[HSE06] monoclinic Ga1 In1 O4 Zn1 [P2/m, #10], pair made of a missing zinc atom and a nitrogen substitutional on oxygen, alloy with ordered site occupancy (remark: the host may rearrange around N_O–v_Zn(+1); N_O–v_Zn can rearrange into a lower defect; the host may rearrange around v_Zn(+1); a lower state of v_Zn(+1) may be missing): binding energy (positive if they attract) (N_O(0) + v_Zn(+1) → N_O–v_Zn(+1)) = 3.25 eV
[r2SCAN] orthorhombic VIr(110) surface, top layer V, then Ir: work function = 4.57 eV
[r²SCAN+U+rVV10] Mn(H2PO4)2·2H2O [P21/c], (100) surface, ending in 2 H (out of H2O) over half a plane of O, H, O (out of H2O) and HO2, from the bulk band edges: ionization potential = 5.83 eV
[r²SCAN with HSE06 band edges] monoclinic Bi4 O11 V2 [Cm, #8], hydrogen in an interstitial position, in the growth environment that most promotes this defect (remark: further charges may be stable; The perfect crystal gains by a distortion that a defect or a carrier set off in another calculation, so it is probably unstable at 0 K, and these numbers are for the undistorted form): formation energy with Fermi level at valence band top (charge +1) = -1.63 eV, formation energy with Fermi level at valence band top (charge 0) = 1.16 eV
[r²SCAN+U+rVV10] CsNiI3 [P63/mmc], (10-10) surface, ending in Cs over I, from the bulk band edges: ionization potential = 5.16 eV
[HSE06] gaspéite (NiCO3), (01-18) slab, top layer O, then NiCO, from the bulk band edges: electron affinity = 2.71 eV
[r2SCAN] gamma-Si3N4 [Fd-3m, #227], N and Si on each other's sites, charge: 0 (remark: ends as another defect, in which an exchanged atom lies far from the site that it was given): energy to exchange two nearby atoms = 13.47 eV
[r2SCAN] hexagonal B1 Fe6 Ge2(10-10) surface [P-62m, #189], top layer Fe, then Ge: surface energy = 1.62 J/m²
[r2SCAN] orthorhombic Hf1 O2 [Pca2_1, #29], pair made of a tantalum substitutional on hafnium and a silicon substitutional on hafnium: metastable transition level above valence band (+1/0) = 4.03 eV, metastable transition level above valence band (0/-1) = 4.05 eV, metastable transition level above valence band (-2/-3) = 4.68 eV
[r2SCAN] orthorhombic Fe1 Hf1 Si1(100) surface [Pnma, #62], top layer a half-occupied layer of Hf, then Fe: work function = 3.48 eV
[r²SCAN with HSE06 band edges] monoclinic O6 Sr1 V2 [C2/m, #12], tungsten substitutional on vanadium (remark: further charges may be stable; The perfect crystal gains by a distortion that a defect or a carrier set off in another calculation, so it is probably unstable at 0 K, and these numbers are for the undistorted form): zero phonon line (hole capture at charge 0) = 3.14 eV, relaxation energy (hole capture at charge 0) = 0.72 eV, mean phonon energy (hole capture at charge 0) = 81 meV, lower bound on the Huang Rhys factor (hole capture at charge 0) = 8.8, classical barrier to nonradiative capture (hole capture at charge 0) = 2.05 eV, emission peak if radiative (hole capture at charge 0) = 2.43 eV
[r²SCAN+U] monoclinic As2 O9 Sr2 V1(010) surface [Cc, #9], top layer 2 O, then Sr and As: surface energy = 0.86 J/m²